Within r2SCAN meta-GGA, NaSn2Tl (space group I4/mmm) is found to have a ρ of 7.17 g/cm³, a ΔE vs. competing phases of 71 meV per atom, a cohesive energy of the solid of 2.49 eV/atom and an electronic DOS g(E_F) of 0.40 per eV per atom. lanthanum oxyhydroxide (space group P2_1) was studied in r2SCAN+rVV10, where its magnetic moment per atom equals 0.00 Bohr magnetons per atom. Within GGA-PBE, Cs2CdTe2 (space group Ibam) is found to have a mean atomic volume of 47.5 A^3/atom. CrMn3S4 (space group C2/c) was studied in r2SCAN meta-GGA, where its maximum local magnetic moment equals 4.21 μ_B, its magnetization equals 0.00 T, its magnitude of the spin polarisation of the Fermi-level density of states equals 0.0 % and its lowest energy among non-FM spin configurations, referenced to FM equals -177 meV per magnetic atom. Within r2SCAN meta-GGA, CsCo2S3 (space group Cmcm) is found to have a mean atomic volume of 25.4 A^3/atom. Within r2SCAN meta-GGA, CsK2O4Ru (space group P-1) is found to have an enthalpy of formation of -1.47 eV/atom. rubidium tetrachlorochromate(II) (space group I4/mmm) was studied in r2SCAN meta-GGA, where its maximum local magnetic moment equals 3.50 μ_B, its magnetization equals 0.23 T and its lowest energy among non-FM spin configurations, referenced to FM equals 0.0 meV per magnetic atom. Measurements on it find an ordered moment of 3.8 μB (K2NiF4 type, for Cr, 4.3 K, neutron scattering). Measurements on Rb2CrCl4 (phase not stated) find a saturation magnetisation of 0.227 T. Within GW (G0W0 from r2SCAN), Rb2PtS2 (space group Immm) (start: r²SCAN) is found to have a theoretical bandgap energy of 2.77 eV. AgKO2 (space group Cmcm) was studied in r2SCAN+rVV10, where its theoretical dE_g/d ln V equals 0.58 eV, its band gap pressure coefficient equals -27.1 meV per GPa and its theoretical dE_g^dir/d ln V equals 0.44 eV. Na3LuSnO5 (space group C2/m) (start: r²SCAN) was studied in G0W0 from r2SCAN, where its minimum over k of E_c(k) − E_v(k) in r2SCAN-based G0W0 equals 5.41 eV and its smallest vertical gap minus band gap by single-shot GW on r2SCAN orbitals equals 0.11 eV. Within r2SCAN meta-GGA, Ge2Pt2Rb (space group I4/mmm) is found to have a ρ of 8.62 g/cm³, a cohesive energy of the solid of 4.45 eV/atom and an electronic DOS g(E_F) of 0.57 per eV per atom. CoF4Sn (space group C2/c) was studied in r2SCAN+U, where its mean atomic volume equals 13.4 A^3/atom. Within HSEsol, Mg2P2Zn (space group P3m1) is found to have a theoretical minimum direct band gap of 2.14 eV, a ρ of 3.25 g/cm³ and a ΔE vs. competing phases of 8 meV per atom. Sc3Rh4Ge4 (space group Immm) was studied in r2SCAN meta-GGA, where its enthalpy of formation equals -0.93 eV/atom. AsCsHgS4 (space group I-4) was studied in r2SCAN+rVV10, where its mean atomic volume equals 29.2 A^3/atom. Within GGA-PBE, zirconium(IV) nitride (space group P6_3) is found to have an enthalpy of formation of -1.43 eV/atom. Within r2SCAN meta-GGA, BaPd2B2C (space group I4/mmm) is found to have an enthalpy of formation of -0.34 eV/atom. Within GGA-PBE, BaLiP (space group P-6m2) is found to have a ρ of 3.82 g/cm³, a ΔE vs. competing phases of 34 meV per atom and a cohesive energy of the solid of 3.24 eV/atom. Within GGA-PBE, NdSiTe3 (space group R-3) is found to have a ρ of 4.79 g/cm³ and a ΔE vs. competing phases of 41 meV per atom. Within r2SCAN+U, ZnMnTc2O6 (space group R3) is found to have a mean atomic volume of 10.8 A^3/atom. Within PBEsol+DMFT at 600 K, paramagnetic, AgCoF3 (space group R-3c) (double counting: following, kelvin: 600) is found to have a DMFT-calculated electronic gap of the paramagnet of 2.6 eV, a max. long-lived local moment m_z (DMFT, PM phase) of 2.9 μ_B and a largest instantaneous local magnetic moment along one axis from DMFT of 2.94 μ_B. elpasolite AgBr6Cs2Sc was studied in HSE06 hybrid DFT, where its theoretical minimum direct band gap equals 4.30 eV. Within r2SCAN meta-GGA, CrTiO4 (space group Pmn21) is found to have a theoretical bandgap energy of 0.00 eV. Within DD-r2SCANH with spin-orbit coupling, BrCa2Cl4Rb (space group I4/mcm) is found to have a theoretical bandgap energy of 7.80 eV.